With DFT (LDA), we obtain for Y3PBi2 (P-3m1) (remark: doubtful: it includes the strain energy of another functional's geometry) an E_form of -1.19 eV per atom. With r2SCAN-L, we obtain for Cr2MoRh9 (P-3m1) a magnetic moment per atom of 0.29 μB/atom. Calculations on PbSnSSe (R3m) (+1.6% uniaxial strain along [1-100]) with DFT (PBEsol) yield an E(ε) − E(0) of 1.238 meV/atom and a uniaxial tensile stress (negative in compression) of 0.957 GPa. With MACE-MPA-0 (machine-learned potential), we obtain for Ge7C (Pm) a V/N of 20.2 A^3/atom. With B3LYP, we obtain for ordered Cs0.5Na0.5H (R3m) a V/N of 23.2 A^3/atom. With hybrid DFT (HSE06), we obtain for CsNaHgSe2 (I-4m2) a volumetric mass density of 5.456 g/cm^3, an average distance from each atom to its closest neighbor of 3.004 Å, a lattice parameter a of 4.581 Å, a lattice constant c of 14.92 Å and a ⟨d⟩ from the Se site to its 4 NNs of 2.783 Å. With DFT (PBEsol), we obtain for In2Al2AsBi3 (P-4m2) a B_0 of 44 GPa. Calculations on CsErS2 (R-3m) (biaxial ε_∥ = +2.4%, (0001) plane) with DFT (r2SCAN) yield a magnetic moment per atom of 0.75 μB/atom. Calculations on AgVF6 (C2/m) with DFT (PBEsol) yield a lattice parameter a of 9.549 Å, a length of lattice vector b of 5.855 Å, a lattice constant c of 5.545 Å, a volumetric mass density of 3.562 g/cm^3, an average distance from each atom to its closest neighbor of 1.862 Å and a ∠(a, c) of the conventional cell of 124.9 degrees. Calculations on Ca2O2Br3 (C2/m) with hybrid DFT (HSE06) yield an E_form of -1.70 eV per atom. With DFT (PBEsol), we obtain for TiNi2 (Fd-3m) (+1.6% uniaxial strain parallel to [001]) a near-Fermi-level density of states (DOS, window half-width ≈ 0.2 eV) of 1.330 states/eV per atom, an E(ε) − E(0) of 2.038 meV/atom and a uniaxial tensile stress (negative in compression) of 3.355 GPa. Calculations on SrMgCu2Si2 (P-3m1) with DFT (PBEsol) yield a (ρλ)_ab of 13.32 10⁻¹⁶ Ω m², a ρλ product along [001] of 17.39 10⁻¹⁶ Ω m², a ν (Hill average) of 0.221, a polycrystalline P-wave velocity of 5.682 km/s, a v_t (polycrystal) of 3.400 km/s and a Debye temperature (elastic) of 428.7 K. Calculations on LaYAgAl (P4mm) with PET-MAD-S 1.6 (machine-learned potential) yield an elastic tensor component C44 of 31.09 GPa, a ν (Hill average) of 0.308, a polycrystalline P-wave velocity of 3.820 km/s, a v_t (polycrystal) of 2.013 km/s and a Debye temperature (elastic) of 227.6 K. Calculations on FePtCoNi5 (P4/mmm) with SevenNet-0 (machine-learned potential) yield a V/N of 11.6 A^3/atom. With DFT (PBEsol), we obtain for Mg2Pb3S5 (R-3m) (+1% uniaxial strain parallel to [1-100]) an E(ε) − E(0) of 0.479 meV/atom and a uniaxial tensile stress (negative in compression) of 0.686 GPa. With DFT (PBEsol), we obtain for H4PbNCl3 (R3) (pressurized to 12 GPa) a lowest zone-centre optic mode frequency (negative when imaginary) of 85.72 cm^-1, a one-third of the trace of the high-frequency dielectric tensor of 4.477, a directionally averaged long-wavelength refractive index of 2.116 and an extraordinary minus ordinary refractive index of -0.072.